Simulation summary

a single Mo adatom at a close-packed step, with Ru in every second site of its edge, of Mo(110) / DFT (PBEsol) (remark: the added element's arrangement is assumed) / energy change for attachment to the step from the lower terrace, relative to the terrace site -0.547 eV
a single Cu adatom at a close-packed step, with Ti in every second site of its edge, of Cu(100) / r2SCAN+rVV10 (remark: the added element's arrangement is assumed) / energy change for attachment to the step from the lower terrace, relative to the terrace site -0.571 eV